Calculated properties

Task: estimate the r2SCAN+rVV10 result for an individual C atom on the (0001) surface of Ru (remark: the program warned about an electronic state).
Answer: distance to the nearest Ru atom (at the easiest hop's saddle) 1.84 Å, height above the clean surface's outermost atom (at the easiest hop's saddle) 1.15 Å, Bader charge (at the easiest hop's saddle) -0.62 e and magnitude of its Hirshfeld spin moment (at the easiest hop's saddle) 0.00 μB